Simulation summary

| compound | symmetry | case | theory | remark | highest phonon wavenumber at q = 0 (without LO–TO splitting) [cm^-1] |
|---|---|---|---|---|---|
| ThB6 | Pm-3m | - | DFT (PBEsol) | without LO-TO splitting | 1356 |
| YAlO3 | R32 | +1.2% uniaxial strain along [1-100] | DFT (PBEsol) | without LO-TO splitting | 691 |
| Al3Ga2InN6 | Pm | - | DFT (PBEsol) | without LO-TO splitting | 749 |
| La2PdCoSi4 | Amm2 | - | PET-OMat-S (machine-learned potential) | without LO-TO splitting | 397 |
| InGaAlAs3 | P3m1 | - | GFN1-xTB (tight binding) | without LO-TO splitting | 341 |
| Al2CuNi | P4/mmm | - | DFT (PBE) | without LO-TO splitting | 346 |
| MnFeCo2Ni4 | Pmm2 | - | MACE-MPA-0 (machine-learned potential) | without LO-TO splitting | 264 |
| CaAuAs | P63/mmc | - | DFT (PBEsol) | without LO-TO splitting | 220 |